DFT results

| Compound | Space group | Functional | Formation energy [eV/atom] |
|---|---|---|---|
| tau-boride Ni₂₁B₆Sb₂ | - | r²SCAN | -0.24 |
| Ba₃CrO₅ | I4/mcm | r²SCAN | -2.79 |
| GaSiO₃ | P3̄1m | r²SCAN | -2.29 |
| Ti₃Tc₂Pd | P3̄m1 | r²SCAN | -0.62 |
| LaRh₃Cu₂ | P6/mmm | r2SCAN+rVV10 | -0.34 |
| HfZn₄ | Imma | r²SCAN | -0.18 |
| NiAs-type titanium monoarsenide | - | r2SCAN+rVV10 | -1.07 |
| φ-Mn₃Al₁₀ | - | r²SCAN | -0.21 |
| Sr₂Cu₂CoO₂S₂ | I4/mmm | r2SCAN+rVV10 | -1.60 |
| Mg₂ZnWO₆ | R3 | HSE06 | -2.30 |
| Hf₂Ti₃C₄ | C2/m | r²SCAN | -0.94 |
| ordered Ga₀.₉₃₇₅Al₀.₀₆₂₅As₀.₇₅P₀.₂₅ | R3m | r2SCANh | -0.50 |